First-principles data

| compound | symmetry | system | lab value | method | remark | formation energy [eV/atom] |
|---|---|---|---|---|---|---|
| PbZn3Se4 (lead zinc selenide) | R3m, no. 160 | - | - | DFT-r2SCAN | - | -0.70 |
| Bi2FeAlO6 | P4/mmm | - | - | DFT-r2SCAN | - | -1.74 |
| CdZn6Te7 (cadmium zinc telluride) | R3m, no. 160 | - | - | WC | doubtful: it includes the strain energy of another functional's geometry | -0.26 |
| W2C (tungsten carbide) | Pnma, no. 62 | - | W2C (P-3m1): formation enthalpy = -26.4 kJ/mol (298 K) | DFT-r2SCAN | - | -0.01 |
| Pd6PtGe4 (palladium platinum germanide) | P3m1, no. 156 | - | - | DFT-PBEsol | - | -0.42 |
| C18H12AgS12 | P-1, no. 2 | - | - | r²SCAN+D3(BJ) | - | 0.04 |
| Sc5Sb4Te | Immm | - | - | DFT-PBEsol | - | -1.04 |
| MgCu2TiSe4 (magnesium copper titanium selenide) | I-4, no. 82 | - | - | DFT-HSE06 | - | -0.89 |
| PbLaAgSe3 (lead lanthanum silver selenide) | P21/m, no. 11 | - | - | DFT-PBEsol | - | -1.00 |
| Cd2Be3S5 (cadmium beryllium sulfide) | I-4m2, no. 119 | - | - | DFT-HSE06 | - | -0.91 |
| Ca-Ir-In compound CaIr2In2 | I4/mmm, no. 139 | relaxed from Fmmm | - | DFT (LDA) | doubtful: it includes the strain energy of another functional's geometry | -0.22 |
| BaAs | P63/mmc | - | - | DFT-PBEsol | - | -0.99 |
| Ta-Ti-Ru compound TaTiRu2 | P4/mmm, no. 123 | - | - | PET-OMat-S (machine-learned potential) | - | -0.53 |
| SnHgAg2S2Te2 | Fmm2, no. 42 | - | - | PET-MAD-S 1.6 (machine-learned potential) | - | -0.23 |
| Ru4Si3Ge | R3, no. 146 | - | - | DFT-HSE06 | - | -0.75 |
| TiPd2O6 (titanium palladium oxide) | P-31m, no. 162 | - | - | RPA@r²SCAN | - | -1.24 |